First-principles data

Within r²SCAN, the (1 1 -3) In7 O28 Sc1 Si8 surface (C2) is found to have a surface formation energy of 1.38 J m-2.
Within r²SCAN, the (-1 1 2) ordered Sr0.5Ca1.5LaSbO6 surface (P1) is found to have a surface formation energy of 1.22 J m-2.
Within r²SCAN+rVV10, the (01-12) LN-type ZnSnO3 surface (remark: may be polar) is found to have a surface formation energy of 1.81 J m-2.
The (111) surface of La5Si4 (P41212) was studied in r²SCAN, where its surface formation energy equals 0.98 J m-2.
The (101) surface of Nb3Al2 (P4/mbm) was studied in r²SCAN, where its surface formation energy equals 2.54 J m-2.
Within GGA-PBEsol, the (0 2 1) N1 Ti2 surface (Cmcm) is found to have a surface formation energy of 2.28 J m-2.
the (1 1 0) Cu3Au-type ScPt3 surface was studied in r²SCAN+rVV10, where its surface formation energy equals 2.55 J m-2.
the (2 2 3) Au1 Bi7 Ge8 Te20 surface (Cm) was studied in r²SCAN+rVV10 (remark: perhaps lowered by a distortion), where its surface formation energy equals 0.37 J m-2.
the (1 0 0) Al4 Ba3 Zn1 surface (Pmmn) was studied in r²SCAN, where its surface formation energy equals 0.62 J m-2.
Within r²SCAN, the (1 1 0) Ga1 Si7 Ti4 surface (I-4m2) is found to have a surface formation energy of 1.79 J m-2.
Within r²SCAN, the (10-10) Bi2 Ru1 Zr6 surface (P-62m) is found to have a surface formation energy of 1.25 J m-2.
the (1 0 0) Pt1 Sc1 Zn2 surface (Pmmn) was studied in r²SCAN, where its surface formation energy equals 1.38 J m-2.